Calculated properties

Task: estimate the rev-vdW-DF2 result for the band of the bend of OH bonded to Si (the lower in wavenumber of 2 such; one mode per cell) at the reacting site after the step O-SiMe3* + ZrCp(NMe2)3 → O-Zr(C5H5)(NMe2)2* + SiMe3(NMe2) (earlier: SiMe3(NMe2) binds at O-H and loses NMe2 as HNMe2) on α-cristobalite SiO2(101) surface with 4.9 single silanol groups per nm² (slab model with a cell area of 1.6 nm²) (remark: not checked against measurements; the product may have lower forms).
Answer: infrared intensity per cell for polarization perpendicular to the surface 0.1 km/mol

Task: estimate the rev-vdW-DF2 result for the band of the umbrella of CH3 bonded to C (mixed with the wag of CH2 bonded to C and O; 3 modes per cell) at the reacting site after the step O-H* + Si(OEt)4 → O-Si(OEt)3* + EtOH on amorphous InGaZnO4 with 6.9 OH per nm² (1.2 nm² cell) (remark: not checked against measurements; one small patch, and a learned potential made the glass; the product may have lower forms).
Answer: infrared intensity per cell for polarization perpendicular to the surface 2.1 km/mol